First-principles data

(0 1 0) double perovskite Ca2ScSbO6 surface, 11.3 Å film
functional: HISS+SOC
calculated band gap: 4.79 eV

ordered K0.5Na0.5GeAs, (11-20) surface slab, about 8 Å thick, with Li for the outermost Na
functional: HSE12s
remark: doubtful: the cells may differ in a second way, such as a distortion that only some of them made, so their differences needn't come from the stated change
calculated band gap: 1.15 eV

ZnSbI (space group Cmcm)
functional: HSE12+SOC
calculated band gap: 1.38 eV

(11-20) rhombohedral RbRuF6 surface (space group R-3m), 11.7 Å film
functional: DFT-r2SCAN
calculated band gap: 1.91 eV

Mn2As2O7 (space group C2/m), (110) surface, 15.7 Å film
functional: PBEsol+DMFT
remark: not the ground state
calculated band gap: 3.55 eV

(0 0 1) orthorhombic FeCoNi3 surface (space group Cmcm), 6.9 Å film
functional: HISS
calculated band gap: 0.00 eV

(11-20) trigonal Li2ZrF6 surface, 10.0 Å film
functional: r2SCAN+D3(BJ)-ATM
calculated band gap: 6.54 eV

(0 0 1) orthorhombic ScGe3 surface (space group Cmcm), 7.6 Å film
functional: DFT-HSE06
calculated band gap: 0.00 eV

(1 0 0) tetragonal SrRuP surface (space group P4/nmm), 6.0 Å film
functional: DFT-PBEsol
calculated band gap: 0.00 eV

SrLa2Cu6, (10-10) surface slab, about 13 Å thick ({11-20} on the underlying hexagonal axes)
functional: WC
calculated band gap: 0.00 eV

monoclinic ordered CdI0.25Br1.75 (space group Pm)
functional: HSEsol
calculated band gap: 3.13 eV

(1 1 0) tetragonal Y4HfN5 surface (space group I4/m), 21.3 Å film
functional: DFT-HSE06
calculated band gap: 0.00 eV

trigonal Li2ThBr6 (space group P-31m), 2D form, 2 layers
functional: HSE06+D3(BJ)
calculated band gap: 5.47 eV

(11-20) hexagonal ScSH surface (space group P-6m2), 6.9 Å film
functional: DFT-PBEsol
calculated band gap: 1.45 eV

Ni6In2N (space group Fm-3m)
functional: DFT-HSE06
calculated band gap: 0.00 eV

(11-20) rhombohedral PdNiF6 surface (space group R-3), 9.8 Å film
functional: PBEsol+DMFT
calculated band gap: 2.63 eV

(10-11) rhombohedral GaGeSb surface (space group R-3m), 14.5 Å film
functional: DFT-HSE06
calculated band gap: 0.00 eV

(10-10) trigonal MgCd2Zn3S6 surface (space group P31m), 11.7 Å film
functional: DFT-HSE06
calculated band gap: 3.36 eV

AuCuSn2 (space group R-3)
functional: HSE12s
calculated band gap: 0.00 eV

orthorhombic SrCaMgAsSb (space group Cmc2_1)
functional: vdW-DF3-opt2
calculated band gap: 0.99 eV

Be4Si4SbNAs6 (space group P1)
functional: WC
remark: doubtful: the gap is so narrow that the bands may be crossed or inverted
calculated band gap: 0.03 eV

Ti2Rh3, (001) surface slab, about 8 Å thick, with Co for the outermost Rh
functional: MS0
remark: doubtful
calculated band gap: 0.00 eV

(1 0 0) tetragonal Ta2Nb surface (space group I4/mmm), 11.5 Å film
functional: HISS+SOC
calculated band gap: 0.00 eV

(1 0 0) monoclinic Ti2NbC surface (space group C2/m), 9.9 Å film
functional: DFT-PBEsol
calculated band gap: 0.00 eV

FePdNi3 (space group P-1)
functional: HSE12s
calculated band gap: 0.00 eV

orthorhombic ordered AlP0.5Sb0.5 (space group Fdd2)
functional: evGW@r2SCAN
calculated band gap: 1.87 eV

orthorhombic Ca2SnTe3 (space group Immm)
functional: DFT-PBEsol
calculated band gap: 1.14 eV

monoclinic ordered Hf0.5Zr0.5S1.25Te0.75 (space group Pm), 2D form, 3 layers
functional: HSE06+D3(BJ)
calculated band gap: 0.00 eV

orthorhombic Ge2N2S (space group Cmc2_1)
functional: DFT-r2SCAN
calculated band gap: 2.86 eV

monoclinic Co7Ag (space group Cm)
functional: DFT-r2SCAN
calculated band gap: 0.00 eV

rhombohedral Ge2Si7C (space group R3m)
functional: vdW-DF
calculated band gap: 0.00 eV

MnSb2 (space group Pa-3)
functional: DFT-PBEsol
calculated band gap: 0.00 eV